strontium tantalum nitride (SrTa2N4) [Cmcm]
functional: HSE06, on r2SCAN's cells
dE_g/dP (HSE06): -17.6 meV per GPa
band-gap deformation potential ∂E_g/∂ln V calculated with HSE06: 3.66 eV